Simulation summary

Crystal, Symmetry, Case, Theory, Remark, Result
orthorhombic TiMo intermetallic, "Cmmm, orthorhombic", "(010)-oriented surface, 4.6 Å thick film", r2SCAN, -, electronic density of states near the Fermi level (within about 0.2 eV) 1.163 states/eV per atom
MnP-type CrP, -, -, PBEsol, -, electronic density of states near the Fermi level (within about 0.2 eV) 0.886 states/eV per atom
rhombohedral TaVC2 (tantalum vanadium carbide), "R-3m, rhombohedral", -, PBE, -, electronic density of states near the Fermi level (within about 0.2 eV) 0.397 states/eV per atom; mean magnitude of the group velocity on the Fermi surface 5.015 10⁵ m/s
tetragonal NbMo intermetallic, "I4_1/amd, tetragonal", -, PBE, -, electronic density of states near the Fermi level (within about 0.2 eV) 0.594 states/eV per atom
tetragonal MgSnS2 (magnesium tin sulfide), "P4/mmm, tetragonal", -, PBE, -, electronic density of states near the Fermi level (within about 0.2 eV) 0.056 states/eV per atom
PdTe, -, "(11-20) film, about 10 Å thick", PBEsol, -, electronic density of states near the Fermi level (within about 0.2 eV) 0.592 states/eV per atom
TiSi, -, "(001) film, about 10 Å thick, with Cu for the outermost Si", PBE, -, electronic density of states near the Fermi level (within about 0.2 eV) 0.874 states/eV per atom; degree of spin polarisation around EF 10.70 %; maximum site-projected spin moment 0.310 Bohr magnetons
hexagonal BeTiB (beryllium titanium boride), "P-6m2, hexagonal", "(11-20)-oriented surface, 8.2 Å thick film", PBE, -, electronic density of states near the Fermi level (within about 0.2 eV) 0.571 states/eV per atom
B2 NiAl, Pm-3m, -, PBEsol, -, electronic density of states near the Fermi level (within about 0.2 eV) 0.413 states/eV per atom; mean magnitude of the group velocity on the Fermi surface 7.360 10⁵ m/s
orthorhombic TiNbGe2 (titanium niobium germanide), "Cmmm, orthorhombic", -, PBE, -, electronic density of states near the Fermi level (within about 0.2 eV) 0.573 states/eV per atom
L10 NiFe, P4/mmm, "(110) surface, 3.5 Å film", PBEsol, -, electronic density of states near the Fermi level (within about 0.2 eV) 0.988 states/eV per atom; degree of spin polarisation around EF -63.74 %; maximum site-projected spin moment 2.839 Bohr magnetons
orthorhombic NbWMoC3 (niobium tungsten molybdenum carbide), "Amm2, orthorhombic", "(010)-oriented surface, 7.4 Å thick film", PBE, -, electronic density of states near the Fermi level (within about 0.2 eV) 0.522 states/eV per atom
IrNi2Cu, Pmmm, "(110) surface, 8.5 Å film", PBE, -, electronic density of states near the Fermi level (within about 0.2 eV) 1.459 states/eV per atom; degree of spin polarisation around EF -27.63 %; maximum site-projected spin moment 0.540 Bohr magnetons
ZrNi intermetallic, -, "thin (001)-oriented layer, thickness ≈ 8 Å, Al substituted for the outermost Ni", PBEsol, -, electronic density of states near the Fermi level (within about 0.2 eV) 0.973 states/eV per atom
trigonal TiFeS2 (titanium iron sulfide), "P-3m1, trigonal", "(10-10)-oriented surface, 8.7 Å thick film", vdW-DF2, doubtful, electronic density of states near the Fermi level (within about 0.2 eV) 0.791 states/eV per atom; degree of spin polarisation around EF -61.05 %; maximum site-projected spin moment 2.688 Bohr magnetons
orthorhombic ZrTi2N3 (zirconium titanium nitride), "Immm, orthorhombic", -, rev-vdW-DF2, -, electronic density of states near the Fermi level (within about 0.2 eV) 0.417 states/eV per atom